Relaxed structures from a DFT study of the etch step (*Si)Si(OH)3 + H2O(g) + H2O(g) → *SiH + H2O(g) + Si(OH)4(g) (H2O breaking the last Si-Si back bond, with a second H2O as the proton's relay; once the site has reacted with 2 H2O) on Si(110), with one H on each top Si atom

They can include metastable forms, forms that only their symmetry keeps from distorting, and reference structures, such as a clean host or a free molecule. Many lattices were held, and may come from another functional. Learned potentials proposed many of the starting structures, and made any amorphous part.

A slab (28 H, 3 O and 60 Si atoms), relaxed in r2SCAN+rVV10 with the first 24 atoms held:
91
Lattice="11.531 0 0 0 10.8715 0 0 0 25" pbc="T T F"
H 0 0.874 6
H 3.844 0.874 6
H 7.687 0.874 6
H 1.922 3.203 6
H 5.766 3.203 6
H 9.609 3.203 6
H 0 6.309 6
H 3.844 6.309 6
H 7.687 6.309 6
H 1.922 8.639 6
H 5.766 8.639 6
H 9.609 8.639 6
Si 0 0 7.214
Si 3.844 0 7.214
Si 7.687 0 7.214
Si 1.922 4.077 7.214
Si 5.766 4.077 7.214
Si 9.609 4.077 7.214
Si 0 5.436 7.214
Si 3.844 5.436 7.214
Si 7.687 5.436 7.214
Si 1.922 9.513 7.214
Si 5.766 9.513 7.214
Si 9.609 9.513 7.214
Si 0.012 1.393 9.097
Si 3.858 1.366 9.132
Si 7.669 1.372 9.122
Si 1.943 2.72 9.12
Si 9.599 2.71 9.111
Si 0.002 6.792 9.113
Si 3.855 6.772 9.146
Si 7.668 6.783 9.122
Si 1.93 8.142 9.118
Si 9.602 8.144 9.111
Si 5.757 8.155 9.128
Si 5.763 2.747 9.204
Si 7.669 0.019 11.036
Si 0.014 0.056 11.003
Si 9.593 4.057 11.024
Si 0.006 5.374 10.981
Si 7.675 5.416 11.036
Si 1.91 9.547 10.996
Si 5.75 9.532 11.033
Si 9.627 9.593 10.953
Si 3.835 0.019 11.057
Si 1.94 4.044 11.056
Si 3.854 5.408 11.081
Si 5.763 4.034 11.245
Si 11.529 6.773 12.826
Si 7.764 6.93 12.806
Si 9.696 8.191 12.781
Si 11.525 1.383 12.947
Si 9.585 2.709 12.949
Si 3.825 6.839 12.932
Si 1.886 8.145 12.854
Si 5.774 8.168 12.933
Si 3.819 1.296 13.045
Si 7.689 1.312 13.006
Si 1.929 2.723 13.011
Si 5.747 2.633 13.275
H 6.493 4.912 14.356
Si 7.762 5.6 14.67
Si 9.559 4.134 14.805
Si 11.448 5.488 14.759
Si 1.839 9.423 14.792
Si 9.712 9.387 14.751
Si 7.807 10.686 14.819
Si 11.529 10.846 14.813
Si 1.817 4.159 14.877
Si 5.795 9.458 14.892
Si 3.784 10.677 14.881
Si 3.497 5.786 14.994
H 4.816 5.351 15.502
Si 5.581 2.875 15.728
H 7.579 6.375 15.933
H 9.741 8.473 15.932
H 11.443 6.379 15.959
H 3.052 6.827 15.959
H 1.714 8.573 16.01
H 8.156 0.579 16.065
H 11.509 0.792 16.064
O 4.008 3.078 16.141
H 9.532 3.336 16.066
H 1.569 3.38 16.121
H 5.807 8.528 16.063
H 3.587 0.52 16.174
O 5.906 1.398 16.353
H 3.627 2.286 16.541
H 6.817 1.256 16.639
O 6.558 3.84 16.621
H 6.313 4.763 16.735

A slab (28 H, 3 O and 60 Si atoms), relaxed in r2SCAN+rVV10 with the first 24 atoms held:
91
Lattice="11.531 0 0 0 10.8715 0 0 0 25" pbc="T T F"
H 0 0.874 6
H 3.844 0.874 6
H 7.687 0.874 6
H 1.922 3.203 6
H 5.766 3.203 6
H 9.609 3.203 6
H 0 6.309 6
H 3.844 6.309 6
H 7.687 6.309 6
H 1.922 8.639 6
H 5.766 8.639 6
H 9.609 8.639 6
Si 0 0 7.214
Si 3.844 0 7.214
Si 7.687 0 7.214
Si 1.922 4.077 7.214
Si 5.766 4.077 7.214
Si 9.609 4.077 7.214
Si 0 5.436 7.214
Si 3.844 5.436 7.214
Si 7.687 5.436 7.214
Si 1.922 9.513 7.214
Si 5.766 9.513 7.214
Si 9.609 9.513 7.214
Si 3.862 1.37 9.122
Si 7.675 1.365 9.132
Si 11.526 1.391 9.098
Si 1.936 2.71 9.114
Si 9.591 2.717 9.117
Si 3.859 6.78 9.135
Si 7.673 6.779 9.136
Si 11.529 6.792 9.112
Si 1.927 8.143 9.113
Si 9.602 8.146 9.117
Si 5.769 8.155 9.126
Si 5.769 2.744 9.202
Si 3.855 0.013 11.031
Si 11.527 0.059 11.009
Si 1.934 4.052 11.034
Si 9.585 4.054 11.043
Si 11.526 5.375 10.979
Si 5.774 9.529 11.032
Si 1.906 9.579 10.966
Si 9.625 9.557 10.991
Si 7.69 0.019 11.057
Si 3.853 5.404 11.052
Si 7.673 5.417 11.065
Si 5.767 4.036 11.241
Si 0.021 6.771 12.824
Si 3.807 6.887 12.848
Si 9.667 8.147 12.836
Si 1.865 8.178 12.806
Si 11.525 1.408 12.942
Si 7.728 6.859 12.904
Si 5.768 8.167 12.934
Si 3.832 1.3 12.998
Si 7.699 1.299 13.042
Si 1.957 2.721 12.973
Si 9.587 2.729 12.989
Si 5.757 2.629 13.261
Si 1.976 4.138 14.848
Si 0.062 5.477 14.751
Si 1.778 9.435 14.75
Si 9.67 9.406 14.776
Si 3.708 10.695 14.823
Si 11.486 10.869 14.796
Si 9.694 4.153 14.853
Si 7.903 5.655 14.887
Si 3.482 5.925 14.926
Si 5.719 9.458 14.89
Si 7.735 10.671 14.875
H 6.583 4.984 14.969
H 4.834 5.832 15.54
Si 5.936 2.831 15.71
H 2.809 6.914 15.806
H 0.065 6.371 15.949
H 9.773 8.523 15.976
H 1.666 8.611 15.985
H 3.382 0.607 16.06
H 11.505 0.803 16.055
O 7.506 3.07 16.128
H 1.948 3.343 16.109
H 9.935 3.373 16.097
H 7.983 6.576 16.056
H 5.703 8.525 16.058
H 7.977 0.509 16.161
O 5.682 1.323 16.31
H 4.827 4.633 16.478
H 7.873 2.314 16.604
O 4.899 3.681 16.629
H 4.79 1.193 16.658

A slab (28 H, 3 O and 60 Si atoms), relaxed in r2SCAN+rVV10 with the first 24 atoms held:
91
Lattice="11.531 0 0 0 10.8715 0 0 0 27.5" pbc="T T F"
H 0 0.874 6
H 3.844 0.874 6
H 7.687 0.874 6
H 1.922 3.203 6
H 5.766 3.203 6
H 9.609 3.203 6
H 0 6.309 6
H 3.844 6.309 6
H 7.687 6.309 6
H 1.922 8.639 6
H 5.766 8.639 6
H 9.609 8.639 6
Si 0 0 7.214
Si 3.844 0 7.214
Si 7.687 0 7.214
Si 1.922 4.077 7.214
Si 5.766 4.077 7.214
Si 9.609 4.077 7.214
Si 0 5.436 7.214
Si 3.844 5.436 7.214
Si 7.687 5.436 7.214
Si 1.922 9.513 7.214
Si 5.766 9.513 7.214
Si 9.609 9.513 7.214
Si 0.011 1.392 9.097
Si 3.857 1.366 9.132
Si 7.669 1.371 9.123
Si 1.943 2.72 9.119
Si 9.598 2.709 9.11
Si 0.002 6.791 9.112
Si 3.855 6.772 9.145
Si 7.669 6.783 9.122
Si 1.93 8.141 9.116
Si 9.603 8.144 9.11
Si 5.758 8.154 9.126
Si 5.763 2.746 9.203
Si 7.67 0.018 11.036
Si 0.015 0.055 11.003
Si 9.594 4.057 11.023
Si 0.006 5.374 10.982
Si 7.675 5.415 11.036
Si 1.91 9.544 10.995
Si 5.751 9.531 11.032
Si 9.627 9.592 10.953
Si 3.835 0.017 11.054
Si 1.94 4.045 11.056
Si 3.855 5.407 11.08
Si 5.764 4.033 11.244
Si 11.528 6.772 12.826
Si 7.764 6.929 12.808
Si 9.696 8.191 12.782
Si 11.528 1.382 12.948
Si 9.588 2.708 12.948
Si 3.828 6.836 12.933
Si 1.888 8.141 12.853
Si 5.775 8.167 12.932
Si 3.82 1.294 13.041
Si 7.692 1.311 13.007
Si 1.932 2.724 13.011
Si 5.748 2.631 13.273
H 6.497 4.9 14.349
Si 7.762 5.594 14.669
Si 9.56 4.131 14.806
Si 11.448 5.487 14.757
Si 1.842 9.418 14.791
Si 9.713 9.386 14.752
Si 7.809 10.687 14.82
Si 0.001 10.842 14.811
Si 1.818 4.16 14.877
Si 5.798 9.458 14.89
Si 3.785 10.675 14.876
Si 3.499 5.785 14.996
H 4.813 5.344 15.508
Si 5.576 2.866 15.724
H 7.569 6.363 15.934
H 9.741 8.472 15.933
H 11.442 6.38 15.957
H 3.055 6.83 15.958
H 1.717 8.572 16.01
H 8.158 0.576 16.068
H 11.516 0.787 16.063
O 4.004 3.071 16.137
H 9.535 3.333 16.066
H 1.567 3.382 16.121
H 5.81 8.528 16.061
H 3.584 0.517 16.17
O 5.903 1.388 16.346
H 3.619 2.273 16.524
H 6.813 1.248 16.64
O 6.557 3.826 16.619
H 6.33 4.754 16.724

A slab (32 H, 5 O and 60 Si atoms), relaxed in r2SCAN+rVV10 with the first 24 atoms held:
97
Lattice="11.531 0 0 0 10.8715 0 0 0 27.5" pbc="T T F"
H 0 0.874 6
H 3.844 0.874 6
H 7.687 0.874 6
H 1.922 3.203 6
H 5.766 3.203 6
H 9.609 3.203 6
H 0 6.309 6
H 3.844 6.309 6
H 7.687 6.309 6
H 1.922 8.639 6
H 5.766 8.639 6
H 9.609 8.639 6
Si 0 0 7.214
Si 3.844 0 7.214
Si 7.687 0 7.214
Si 1.922 4.077 7.214
Si 5.766 4.077 7.214
Si 9.609 4.077 7.214
Si 0 5.436 7.214
Si 3.844 5.436 7.214
Si 7.687 5.436 7.214
Si 1.922 9.513 7.214
Si 5.766 9.513 7.214
Si 9.609 9.513 7.214
Si 3.862 1.372 9.119
Si 7.675 1.366 9.13
Si 11.52 1.393 9.097
Si 1.933 2.709 9.108
Si 9.588 2.723 9.123
Si 3.861 6.785 9.121
Si 7.675 6.77 9.149
Si 11.527 6.79 9.113
Si 1.924 8.143 9.109
Si 9.6 8.142 9.118
Si 5.774 8.153 9.126
Si 5.769 2.747 9.206
Si 3.857 0.009 11.021
Si 11.515 0.059 11.006
Si 1.937 4.06 11.018
Si 3.856 5.416 11.034
Si 11.523 5.376 10.985
Si 5.782 9.532 11.03
Si 9.622 9.545 10.998
Si 1.899 9.588 10.953
Si 7.698 0.019 11.051
Si 9.589 4.047 11.064
Si 7.675 5.41 11.091
Si 5.765 4.033 11.25
Si 0.004 6.771 12.832
Si 3.77 6.932 12.802
Si 1.835 8.19 12.787
Si 11.529 1.396 12.946
Si 1.948 2.705 12.937
Si 7.702 6.842 12.943
Si 9.647 8.145 12.861
Si 5.755 8.175 12.936
Si 3.827 1.288 12.988
Si 7.71 1.293 13.037
Si 9.59 2.734 13.026
Si 5.762 2.602 13.263
H 5.079 4.949 14.397
Si 3.784 5.612 14.671
Si 1.834 9.395 14.749
Si 1.99 4.137 14.787
Si 0.088 5.48 14.762
Si 9.699 9.438 14.792
Si 3.729 10.708 14.831
Si 0.015 10.854 14.804
Si 9.702 4.164 14.904
Si 5.733 9.471 14.891
Si 7.746 10.681 14.87
Si 8.072 5.845 15.03
Si 5.944 2.831 15.705
H 6.773 5.514 15.655
H 3.928 6.391 15.937
H 8.621 6.915 15.904
H 1.786 8.485 15.934
H 3.375 0.631 16.035
O 7.536 3.041 15.958
H 0.117 6.374 15.961
H 9.843 8.614 16.024
H 7.919 0.548 16.142
H 0.04 0.8 16.06
H 2.019 3.339 16.052
H 5.727 8.546 16.067
H 9.958 3.403 16.158
O 5.576 1.424 16.472
O 5.046 3.875 16.635
H 5.335 4.794 16.64
H 7.828 2.706 16.84
H 4.774 1.481 17.045
H 2.681 1.946 17.916
H 3.814 2.982 17.883
H 6.963 1.37 18.033
O 3.592 2.089 18.194
O 7.728 1.854 18.386
H 8.401 1.182 18.536

A slab (32 H, 5 O and 60 Si atoms), relaxed in r2SCAN+rVV10 with the first 24 atoms held:
97
Lattice="11.531 0 0 0 10.8715 0 0 0 27.5" pbc="T T F"
H 0 0.874 6
H 3.844 0.874 6
H 7.687 0.874 6
H 1.922 3.203 6
H 5.766 3.203 6
H 9.609 3.203 6
H 0 6.309 6
H 3.844 6.309 6
H 7.687 6.309 6
H 1.922 8.639 6
H 5.766 8.639 6
H 9.609 8.639 6
Si 0 0 7.214
Si 3.844 0 7.214
Si 7.687 0 7.214
Si 1.922 4.077 7.214
Si 5.766 4.077 7.214
Si 9.609 4.077 7.214
Si 0 5.436 7.214
Si 3.844 5.436 7.214
Si 7.687 5.436 7.214
Si 1.922 9.513 7.214
Si 5.766 9.513 7.214
Si 9.609 9.513 7.214
Si 0 1.367 9.12
Si 3.846 1.358 9.126
Si 7.686 1.359 9.125
Si 1.925 2.718 9.126
Si 5.765 2.719 9.121
Si 9.606 2.719 9.125
Si 0 6.794 9.123
Si 3.844 6.794 9.133
Si 7.686 6.794 9.133
Si 1.92 8.15 9.124
Si 5.765 8.151 9.125
Si 9.61 8.15 9.123
Si -0.001 0.009 11.034
Si 1.924 4.082 11.04
Si 5.766 4.079 11.035
Si 9.605 4.084 11.037
Si 0.001 5.436 11.04
Si 1.914 9.516 11.036
Si 5.766 9.504 11.047
Si 9.616 9.516 11.032
Si 3.843 10.86 11.037
Si 7.688 10.862 11.036
Si 3.845 5.438 11.059
Si 7.686 5.44 11.059
Si 3.84 1.35 12.949
Si 11.526 1.381 12.942
Si 5.767 2.684 12.918
Si 9.595 2.725 12.947
Si 9.618 8.156 12.944
Si 7.692 1.347 12.95
Si 1.928 2.72 12.951
Si 0.001 6.79 12.961
Si 3.841 6.805 12.977
Si 7.699 6.795 12.984
Si 1.916 8.162 12.954
Si 5.773 8.151 12.975
H 5.762 3.536 14.137
Si 11.527 0.023 14.846
Si 1.891 4.067 14.867
Si 9.605 4.06 14.869
Si 11.512 5.398 14.854
Si 1.903 9.538 14.862
Si 5.772 9.523 14.88
Si 9.631 9.525 14.851
Si 3.84 10.854 14.857
Si 7.703 10.851 14.858
Si 3.6 5.636 15
Si 7.902 5.637 15.022
H 6.617 5.058 15.445
H 4.846 5.01 15.483
H 3.201 6.642 16.028
H 8.308 6.656 16.028
H 3.813 0.859 16.075
H 7.719 0.854 16.069
H 11.521 0.887 16.068
H 1.896 3.202 16.086
H 9.657 3.168 16.064
H 11.514 6.256 16.077
H 5.765 8.646 16.093
H 1.871 8.697 16.094
H 9.664 8.686 16.085
H 5.089 2.205 16.674
O 5.909 2.711 16.712
H 8.927 1.191 17.719
O 7.695 4.193 17.943
H 5.165 5.51 17.883
H 8.396 3.519 18.036
Si 6.217 3.542 18.082
O 5.129 4.707 18.409
O 8.933 1.756 18.501
H 8.096 1.561 18.949
O 6.122 2.447 19.304
H 5.944 2.8 20.179

A slab (32 H, 5 O and 60 Si atoms), relaxed in r2SCAN+rVV10 with the first 24 atoms held:
97
Lattice="11.531 0 0 0 10.8715 0 0 0 27.5" pbc="T T F"
H 0 0.874 6
H 3.844 0.874 6
H 7.687 0.874 6
H 1.922 3.203 6
H 5.766 3.203 6
H 9.609 3.203 6
H 0 6.309 6
H 3.844 6.309 6
H 7.687 6.309 6
H 1.922 8.639 6
H 5.766 8.639 6
H 9.609 8.639 6
Si 0 0 7.214
Si 3.844 0 7.214
Si 7.687 0 7.214
Si 1.922 4.077 7.214
Si 5.766 4.077 7.214
Si 9.609 4.077 7.214
Si 0 5.436 7.214
Si 3.844 5.436 7.214
Si 7.687 5.436 7.214
Si 1.922 9.513 7.214
Si 5.766 9.513 7.214
Si 9.609 9.513 7.214
Si 0.001 1.366 9.121
Si 3.845 1.358 9.125
Si 7.686 1.357 9.128
Si 1.925 2.72 9.126
Si 5.766 2.716 9.117
Si 9.606 2.718 9.124
Si -0.001 6.795 9.124
Si 3.845 6.793 9.135
Si 7.687 6.794 9.133
Si 1.922 8.15 9.123
Si 5.765 8.152 9.127
Si 9.609 8.152 9.125
Si 0.001 0.007 11.035
Si 1.926 4.083 11.041
Si 5.764 4.075 11.026
Si 9.605 4.082 11.036
Si -0.001 5.433 11.038
Si 1.916 9.514 11.035
Si 5.767 9.505 11.05
Si 9.615 9.517 11.037
Si 3.843 10.861 11.037
Si 7.687 10.866 11.046
Si 3.848 5.439 11.062
Si 7.683 5.436 11.056
Si 0.002 1.377 12.943
Si 3.839 1.351 12.949
Si 5.762 2.693 12.915
Si 9.598 2.711 12.94
Si 1.917 8.15 12.945
Si 7.684 1.348 12.967
Si 1.931 2.722 12.953
Si 0 6.786 12.956
Si 3.845 6.797 12.99
Si 7.691 6.802 12.975
Si 5.766 8.159 12.983
Si 9.618 8.156 12.95
H 5.743 3.576 14.11
Si 11.524 0.016 14.845
Si 9.63 4.069 14.844
Si 1.889 9.52 14.85
Si 3.82 10.836 14.846
Si 1.921 4.064 14.873
Si 0.011 5.396 14.851
Si 5.771 9.533 14.893
Si 9.623 9.525 14.858
Si 7.704 10.864 14.887
Si 7.903 5.621 14.995
Si 3.609 5.658 15.034
H 6.654 4.991 15.458
H 4.862 5.093 15.567
H 8.303 6.62 16.031
H 3.131 6.677 16.012
H 3.747 0.823 16.074
H 0.001 0.878 16.065
H 7.745 0.855 16.103
H 1.896 3.192 16.086
H 9.657 3.188 16.058
H 11.524 6.257 16.072
H 5.754 8.648 16.101
H 1.864 8.689 16.087
H 9.667 8.678 16.085
H 4.956 2.031 16.359
O 5.665 2.672 16.496
H 8.218 3.316 17.388
H 6.371 6.866 17.862
O 7.556 3.688 17.981
Si 6.1 2.924 18.051
H 7.182 5.632 18.291
O 6.502 6.256 18.595
O 6.141 1.443 18.732
O 5.129 3.886 18.91
H 5.365 4.835 18.886
H 6.11 1.411 19.691

A slab (32 H, 5 O and 60 Si atoms), relaxed in r2SCAN+rVV10 with the first 24 atoms held:
97
Lattice="11.531 0 0 0 10.8715 0 0 0 27.5" pbc="T T F"
H 0 0.874 6
H 3.844 0.874 6
H 7.687 0.874 6
H 1.922 3.203 6
H 5.766 3.203 6
H 9.609 3.203 6
H 0 6.309 6
H 3.844 6.309 6
H 7.687 6.309 6
H 1.922 8.639 6
H 5.766 8.639 6
H 9.609 8.639 6
Si 0 0 7.214
Si 3.844 0 7.214
Si 7.687 0 7.214
Si 1.922 4.077 7.214
Si 5.766 4.077 7.214
Si 9.609 4.077 7.214
Si 0 5.436 7.214
Si 3.844 5.436 7.214
Si 7.687 5.436 7.214
Si 1.922 9.513 7.214
Si 5.766 9.513 7.214
Si 9.609 9.513 7.214
Si -0.001 1.366 9.122
Si 3.845 1.359 9.125
Si 7.686 1.361 9.12
Si 1.924 2.719 9.126
Si 5.765 2.721 9.126
Si 9.606 2.72 9.124
Si 0.001 6.794 9.123
Si 3.845 6.793 9.132
Si 7.686 6.792 9.136
Si 1.922 8.15 9.122
Si 5.765 8.15 9.127
Si 9.611 8.149 9.124
Si -0.001 0.006 11.035
Si 1.926 4.084 11.04
Si 5.762 4.081 11.045
Si 9.608 4.085 11.038
Si 0.001 5.437 11.04
Si 1.914 9.517 11.03
Si 5.768 9.502 11.049
Si 9.616 9.51 11.037
Si 3.844 10.858 11.033
Si 7.69 10.857 11.021
Si 3.845 5.444 11.061
Si 7.684 5.437 11.065
Si 3.839 1.336 12.95
Si 7.694 1.338 12.928
Si 0.005 1.376 12.945
Si 1.938 2.717 12.947
Si 5.767 2.669 12.919
Si 9.602 2.711 12.938
Si 1.912 8.166 12.946
Si 0 6.794 12.957
Si 3.836 6.815 12.977
Si 7.679 6.802 12.988
Si 5.762 8.171 12.994
Si 9.609 8.156 12.96
H 5.775 3.492 14.163
Si 11.529 0.015 14.849
Si 9.65 4.058 14.85
Si 0.022 5.397 14.845
Si 7.694 0.007 14.853
Si 1.934 4.069 14.858
Si 1.903 9.53 14.857
Si 5.768 9.544 14.908
Si 9.616 9.542 14.859
Si 3.829 10.858 14.87
Si 3.639 5.648 15.004
Si 7.942 5.632 15.014
H 4.91 5.055 15.447
H 6.709 4.997 15.536
H 7.733 0.936 16.017
H 3.217 6.644 16.028
H 8.366 6.63 16.036
H 3.779 0.869 16.071
H 11.522 0.879 16.073
H 1.903 3.201 16.076
H 9.658 3.191 16.07
H 0.005 6.249 16.073
H 1.872 8.673 16.077
H 5.781 8.663 16.114
H 9.647 8.707 16.097
H 7.337 3.512 16.987
H 3.963 2.581 17.199
O 4.745 3.109 17.384
O 7.311 3.175 17.889
H 9.427 0.367 18.148
O 5.924 0.837 18.069
H 6.771 0.429 18.321
H 8.621 1.665 18.321
Si 5.9 2.438 18.321
O 8.691 0.749 18.634
O 5.703 2.694 19.912
H 5.83 3.588 20.235

A slab (32 H, 5 O and 60 Si atoms), relaxed in r2SCAN+rVV10 with the first 24 atoms held:
97
Lattice="11.531 0 0 0 10.8715 0 0 0 27.5" pbc="T T F"
H 0 0.874 6
H 3.844 0.874 6
H 7.687 0.874 6
H 1.922 3.203 6
H 5.766 3.203 6
H 9.609 3.203 6
H 0 6.309 6
H 3.844 6.309 6
H 7.687 6.309 6
H 1.922 8.639 6
H 5.766 8.639 6
H 9.609 8.639 6
Si 0 0 7.214
Si 3.844 0 7.214
Si 7.687 0 7.214
Si 1.922 4.077 7.214
Si 5.766 4.077 7.214
Si 9.609 4.077 7.214
Si 0 5.436 7.214
Si 3.844 5.436 7.214
Si 7.687 5.436 7.214
Si 1.922 9.513 7.214
Si 5.766 9.513 7.214
Si 9.609 9.513 7.214
Si 0.011 1.391 9.098
Si 3.858 1.364 9.132
Si 7.671 1.367 9.132
Si 1.943 2.718 9.117
Si 9.598 2.708 9.11
Si 0 6.79 9.113
Si 3.854 6.777 9.142
Si 7.671 6.784 9.122
Si 1.927 8.142 9.116
Si 9.603 8.146 9.11
Si 5.76 8.156 9.127
Si 5.765 2.744 9.197
Si 0.014 0.054 11.006
Si 9.594 4.054 11.023
Si 0.007 5.374 10.984
Si 7.679 5.416 11.035
Si 1.909 9.542 10.995
Si 5.757 9.531 11.035
Si 9.627 9.589 10.957
Si 3.836 0.01 11.052
Si 7.674 0.023 11.058
Si 1.941 4.044 11.05
Si 3.851 5.414 11.075
Si 5.761 4.044 11.222
Si 0.005 6.775 12.827
Si 7.771 6.924 12.81
Si 9.7 8.189 12.786
Si 9.584 2.705 12.949
Si 3.832 6.839 12.931
Si 1.893 8.146 12.858
Si 5.783 8.163 12.933
Si 3.82 1.288 13.035
Si 7.686 1.308 13.042
Si 11.525 1.378 12.952
Si 1.931 2.716 13.001
Si 5.738 2.646 13.226
H 6.514 4.901 14.366
Si 7.774 5.602 14.682
Si 9.681 9.396 14.744
Si 9.576 4.141 14.795
Si 11.467 5.49 14.76
Si 1.843 9.427 14.796
Si 11.518 10.832 14.812
Si 1.831 4.152 14.864
Si 5.809 9.447 14.893
Si 3.796 10.675 14.882
Si 7.794 10.726 14.903
Si 3.515 5.774 14.989
H 4.837 5.334 15.488
Si 5.575 2.872 15.65
H 7.591 6.37 15.949
H 9.74 8.478 15.925
O 6.012 1.361 16.01
H 11.466 6.375 15.965
H 3.074 6.805 15.967
H 1.725 8.57 16.01
H 11.501 0.785 16.063
H 9.562 3.34 16.057
H 1.601 3.363 16.106
H 5.788 8.502 16.056
H 3.586 0.53 16.173
H 8.199 0.535 16.166
O 4.066 3.105 16.256
H 3.604 2.27 16.417
O 6.571 3.801 16.602
H 6.247 4.679 16.829
H 6.071 1.065 16.97
H 7.766 3.039 17.8
H 9.055 2.239 18.023
O 6.306 0.649 18.494
O 8.238 2.499 18.463
H 7.097 1.226 18.641
H 6.61 10.615 18.6

A slab (32 H, 5 O and 60 Si atoms), relaxed in r2SCAN+rVV10 with the first 24 atoms held:
97
Lattice="11.531 0 0 0 10.8715 0 0 0 27.5" pbc="T T F"
H 0 0.874 6
H 3.844 0.874 6
H 7.687 0.874 6
H 1.922 3.203 6
H 5.766 3.203 6
H 9.609 3.203 6
H 0 6.309 6
H 3.844 6.309 6
H 7.687 6.309 6
H 1.922 8.639 6
H 5.766 8.639 6
H 9.609 8.639 6
Si 0 0 7.214
Si 3.844 0 7.214
Si 7.687 0 7.214
Si 1.922 4.077 7.214
Si 5.766 4.077 7.214
Si 9.609 4.077 7.214
Si 0 5.436 7.214
Si 3.844 5.436 7.214
Si 7.687 5.436 7.214
Si 1.922 9.513 7.214
Si 5.766 9.513 7.214
Si 9.609 9.513 7.214
Si 0.011 1.393 9.097
Si 3.855 1.366 9.13
Si 7.669 1.371 9.12
Si 1.943 2.723 9.123
Si 9.598 2.71 9.109
Si 0.004 6.789 9.112
Si 3.854 6.77 9.148
Si 7.669 6.785 9.121
Si 1.93 8.142 9.117
Si 9.606 8.143 9.109
Si 5.757 8.153 9.126
Si 5.762 2.745 9.204
Si 7.673 0.011 11.025
Si 0.016 0.059 11.006
Si 9.594 4.06 11.02
Si 0.008 5.376 10.984
Si 7.675 5.415 11.033
Si 1.908 9.545 10.996
Si 5.749 9.532 11.029
Si 9.632 9.589 10.952
Si 3.832 0.018 11.051
Si 1.941 4.045 11.065
Si 3.854 5.411 11.09
Si 5.764 4.035 11.246
Si 11.527 6.773 12.83
Si 7.758 6.936 12.798
Si 9.695 8.191 12.785
Si 0 1.392 12.949
Si 9.584 2.705 12.939
Si 3.827 6.844 12.941
Si 1.883 8.148 12.862
Si 5.773 8.178 12.936
Si 3.818 1.288 13.039
Si 7.703 1.291 12.995
Si 1.939 2.731 13.027
Si 5.762 2.602 13.255
H 6.467 4.934 14.39
Si 7.754 5.612 14.663
Si 9.697 9.394 14.749
Si 9.548 4.138 14.788
Si 11.447 5.484 14.76
Si 1.831 9.437 14.796
Si 7.802 10.706 14.836
Si 11.516 10.852 14.809
Si 1.829 4.164 14.901
Si 5.796 9.47 14.893
Si 3.782 10.681 14.881
Si 3.46 5.843 15.025
H 4.761 5.504 15.643
Si 5.574 2.833 15.691
O 3.98 3.03 15.944
H 7.594 6.379 15.935
H 2.92 6.908 15.91
H 9.74 8.481 15.932
H 8.157 0.619 16.047
H 11.419 6.377 15.959
H 1.684 8.603 16.021
H 11.49 0.8 16.062
H 9.512 3.343 16.055
H 5.809 8.536 16.062
H 3.603 0.547 16.15
H 1.566 3.411 16.159
O 5.952 1.426 16.454
O 6.457 3.875 16.641
H 6.222 4.808 16.59
H 3.701 2.73 16.84
H 6.755 1.483 17.023
H 7.709 3.005 17.843
H 4.594 1.386 18.029
H 8.824 1.959 18.03
O 7.895 2.128 18.22
O 3.825 1.851 18.4
H 4.17 2.339 19.155

A slab (32 H, 5 O and 60 Si atoms), relaxed in r2SCAN+rVV10 with the first 24 atoms held:
97
Lattice="11.531 0 0 0 10.8715 0 0 0 27.5" pbc="T T F"
H 0 0.874 6
H 3.844 0.874 6
H 7.687 0.874 6
H 1.922 3.203 6
H 5.766 3.203 6
H 9.609 3.203 6
H 0 6.309 6
H 3.844 6.309 6
H 7.687 6.309 6
H 1.922 8.639 6
H 5.766 8.639 6
H 9.609 8.639 6
Si 0 0 7.214
Si 3.844 0 7.214
Si 7.687 0 7.214
Si 1.922 4.077 7.214
Si 5.766 4.077 7.214
Si 9.609 4.077 7.214
Si 0 5.436 7.214
Si 3.844 5.436 7.214
Si 7.687 5.436 7.214
Si 1.922 9.513 7.214
Si 5.766 9.513 7.214
Si 9.609 9.513 7.214
Si 0.012 1.393 9.097
Si 3.854 1.367 9.129
Si 7.67 1.37 9.123
Si 1.942 2.724 9.123
Si 9.599 2.708 9.109
Si 0.003 6.789 9.113
Si 3.854 6.771 9.15
Si 7.67 6.786 9.119
Si 1.929 8.142 9.119
Si 9.607 8.143 9.109
Si 5.756 8.153 9.123
Si 5.763 2.744 9.202
Si 3.831 0.018 11.05
Si 7.675 0.01 11.03
Si 0.015 0.06 11.008
Si 9.594 4.057 11.019
Si 0.005 5.378 10.987
Si 7.678 5.414 11.028
Si 1.906 9.543 11.002
Si 5.749 9.534 11.023
Si 9.632 9.589 10.953
Si 1.94 4.047 11.065
Si 3.853 5.41 11.091
Si 5.765 4.035 11.24
Si 11.521 6.77 12.837
Si 7.765 6.931 12.793
Si 9.695 8.198 12.791
Si 11.529 1.399 12.947
Si 9.58 2.709 12.944
Si 3.829 6.835 12.949
Si 1.882 8.14 12.865
Si 5.777 8.165 12.915
Si 3.821 1.299 13.033
Si 7.706 1.285 13.004
Si 1.937 2.737 13.029
Si 5.773 2.608 13.247
H 6.45 4.964 14.409
Si 7.755 5.618 14.666
Si 9.535 4.128 14.802
Si 11.432 5.478 14.765
Si 1.808 9.434 14.798
Si 9.69 9.402 14.757
Si 3.777 10.649 14.838
Si 11.508 10.865 14.809
Si 1.822 4.169 14.904
Si 5.809 9.448 14.869
Si 7.8 10.723 14.87
Si 3.442 5.858 15.045
Si 5.566 2.858 15.671
H 4.726 5.557 15.717
O 3.971 3.044 15.901
H 7.606 6.395 15.934
H 2.86 6.941 15.878
H 9.752 8.486 15.937
H 11.409 6.376 15.961
H 5.792 8.518 16.042
H 1.676 8.622 16.039
H 3.639 0.509 16.14
H 8.114 0.627 16.094
H 11.497 0.808 16.063
H 9.491 3.333 16.065
H 1.558 3.406 16.155
O 5.989 1.467 16.443
H 5.24 0.856 16.495
O 6.449 3.872 16.643
H 6.264 4.814 16.559
H 3.686 3.077 16.861
H 6.345 3.232 18.398
O 3.469 3.228 18.472
H 2.803 2.702 18.922
H 4.34 3.02 18.894
H 6.28 1.891 19.1
O 6.025 2.812 19.22
